Calculated properties

Calculations on the (110) surface of Ti2Ru4SnSi (I41/amd) with r²SCAN+rVV10 yield a vacuum work function of 4.48 eV.